Calculated properties

Within ωB97M(2) with measured sublimation enthalpies, the reaction W((CH3)3CN)2(N(CH3)2)2(g) + 12 O2(g) → W(s) + 12 CO2(g) + 15 H2(g) + 2 N2(g) (remark: the same calculation in ωB97M-V missed its lab check) is found to have a change in enthalpy on reaction, ΔH, at 298 K of -45.41 eV. Within ωB97M(2) with measured sublimation enthalpies, the reaction Mo(PF3)6(g) + 2/3 O3(g) → Mo(s) + 2 POF3(g) + 4 PF3(g) (remark: the same calculation in ωB97M-V missed its lab check) is found to have a change in enthalpy on reaction, ΔH, at 298 K of -4.14 eV. Within CCSD(T) with measured sublimation enthalpies, the reaction RhCp(CO)2(g) + 29/4 O2(g) → Rh(s) + 7 CO2(g) + 5/2 H2O(g) is found to have a change in enthalpy on reaction, ΔH, at 298 K of -32.94 eV. the reaction Ni(Me-amd)2(g) + H2(g) → Ni(s) + 4 HCN(g) + 4 CH4(g) (Me-amd: N,N'-dimethylacetamidinate) was studied in ωB97M(2) with measured sublimation enthalpies (remark: the same calculation in ωB97M-V missed its lab check), where its change in enthalpy on reaction, ΔH, at 298 K equals 1.55 eV.